Simulation summary

amorphous oxide of In and Zn in the atomic ratio 1:5, Zn atom (neighbours O at 1.92, 1.94 and 2.14 Å; H at 1.62 Å; nearest metal Zn at 2.66 Å; 1.62 Å from the defect) at interstitial H (charge -1; as H on metal; nearest metals Zn at 1.6 Å, Zn at 1.9 Å, Zn at 2.1 Å, Zn at 3.0 Å and Zn at 3.1 Å) | r²SCAN (remark: not checked against measurements; a learned potential made the glass; usually not the lowest form at this charge; without the cell's charged background, about 0.2 eV higher per unit of positive charge; with the core hole its sign may differ) | initial-state Zn 1s binding-energy shift (relative to its element's mean in the defect-free film) 0.56 eV | initial-state Zn 1s binding-energy shift (relative to the same atom without the defect) -0.01 eV
amorphous oxide of Ga and Zn in the atomic ratio 1:2, Zn atom (bonded to 5 O; to 4 O without the defect; 2.42 Å from the defect) at interstitial H (charge -1; as a hydroxyl; nearest metals Zn at 2.2 Å, Zn at 2.4 Å, Zn at 2.4 Å, Zn at 2.5 Å and Zn at 2.6 Å) | r²SCAN (remark: not checked against measurements; a learned potential made the glass; metals trap two of the electrons, and in HSE06 such forms are almost never as stable as charge +1; includes a lasting rearrangement of the glass; without the cell's charged background, about 0.2 eV higher per unit of positive charge; with the core hole its sign may differ) | initial-state Zn 1s binding-energy shift (relative to its element's mean in the defect-free film) -0.17 eV | initial-state Zn 1s binding-energy shift (relative to the same atom without the defect) -0.01 eV